{"compound": "AgVP₂S₆", "space_group": "P2/c", "system": "(110) facet, terminated by a half layer of S, with S, Ag, P, a half layer of S and S beneath", "method": "r2SCAN+rVV10", "surface energy [J/m2]": 0.29}
{"compound": "melilite-type Ba₂ZnGe₂O₇", "system": "(100) facet, O-terminated, with Ba beneath", "method": "r²SCAN", "surface energy [J/m2]": 1.01}
{"compound": "B2 IrAl", "space_group": "Pm-3m", "system": "(110) surface, ending in IrAl over IrAl", "method": "r²SCAN", "surface energy [J/m2]": 1.97}
{"compound": "Rb₃W₂Cl₉ (rubidium tungsten chloride)", "space_group": "P6₃/mmc", "system": "(101̄1) facet, Cl-terminated, with Rb beneath", "method": "r2SCAN+U+rVV10", "surface energy [J/m2]": 0.25}
{"compound": "Er₂Mo₂C₃ (erbium molybdenum carbide)", "space_group": "C2/m", "system": "(311̄) facet, Mo-terminated, with Er₂C₃ beneath", "method": "r²SCAN", "surface energy [J/m2]": 1.69}
{"compound": "V2FePt3", "space_group": "Cmmm", "system": "(010) surface, ending in VPt over FePt", "method": "r²SCAN", "surface energy [J/m2]": 2.50}
{"compound": "cryolite-type sodium hexafluorogallate", "system": "(001) facet, Na-terminated, with F beneath", "method": "r²SCAN", "surface energy [J/m2]": 0.58}
{"compound": "cobaltous chromate", "space_group": "Cmcm", "system": "(110) facet, O-terminated, with Cr and 2 O beneath", "method": "r2SCAN+U", "surface energy [J/m2]": 0.78}
{"compound": "chromium difluoride dioxide", "space_group": "P2₁/c", "system": "(001) facet, F-terminated, with O beneath", "method": "r2SCAN+rVV10", "surface energy [J/m2]": 0.16}
{"compound": "KSmS2", "space_group": "R-3m", "system": "(10-14) surface, ending in S over KSm", "method": "r2SCAN+rVV10", "surface energy [J/m2]": 0.55}
{"compound": "La₂BiO₂ (lanthanum bismuth oxide)", "space_group": "I4/mmm", "system": "(103) facet, O-terminated, with La₂Bi beneath", "method": "r²SCAN", "surface energy [J/m2]": 0.72}
{"compound": "Zr₂Co intermetallic", "space_group": "I4/mcm", "system": "(110) facet, terminated by a half layer of Zr, with Zr beneath", "method": "r²SCAN", "surface energy [J/m2]": 1.90}
{"compound": "YGa₆ intermetallic", "space_group": "P4/nbm", "system": "(100) facet, terminated by a half layer of YGa₂, with 2 Ga beneath", "method": "r²SCAN", "surface energy [J/m2]": 0.80}
{"compound": "Y₃CuSnS₇ (yttrium copper tin sulfide)", "space_group": "P6₃", "system": "(112̄0) facet, Y-terminated, with Y and 2 S beneath", "method": "r²SCAN", "surface energy [J/m2]": 0.78}
{"compound": "FeTi2O5", "space_group": "Cmcm", "system": "(100) surface, ending in FeTi2O5 over FeTi2O5", "method": "r2SCAN+U", "surface energy [J/m2]": 0.91}
{"compound": "CuAsO₃", "space_group": "R3̄", "system": "(0001) facet, Cu-terminated, with 3 O beneath", "method": "r²SCAN", "surface energy [J/m2]": 0.20}
{"compound": "(H3O)CdCl3", "space_group": "Pnma", "system": "(001) surface, ending in H over O", "method": "r2SCAN+rVV10", "surface energy [J/m2]": 0.28}
{"compound": "Pt6Si5", "space_group": "P21/m", "system": "(100) surface, ending in Pt over Si and Pt", "method": "r²SCAN", "surface energy [J/m2]": 1.52}
{"compound": "CaCoN (calcium cobalt nitride)", "space_group": "P4₂/mmc", "system": "(001) facet, terminated by a half layer of Ca, with CoN beneath", "method": "r²SCAN", "remark": "The ionisation energy lies outside the usual range, so it may be wrong", "surface energy [J/m2]": 1.37}
{"compound": "CaMg₂As₂ (calcium magnesium arsenide)", "space_group": "P3̄m1", "system": "(101̄2) facet, As-terminated, with Mg beneath", "method": "r²SCAN", "surface energy [J/m2]": 0.83}
{"compound": "trigonal potassium germanium fluoride", "system": "(011̄1) facet, terminated by 2 F, with F beneath", "method": "r²SCAN", "surface energy [J/m2]": 0.24}
{"compound": "MgZnS2", "space_group": "P3m1", "system": "(11-20) surface, ending in MgZnS2 over MgZnS2", "method": "r²SCAN", "surface energy [J/m2]": 0.54}
{"compound": "La3Ga", "space_group": "Pm-3m", "system": "(100) surface, ending in half a plane of La over LaGa", "method": "r²SCAN", "surface energy [J/m2]": 0.93}
{"compound": "Pd₅Te (palladium telluride)", "space_group": "C2/m", "system": "(001) facet, terminated by a half layer of Te, with Pd beneath", "method": "r²SCAN", "surface energy [J/m2]": 1.17}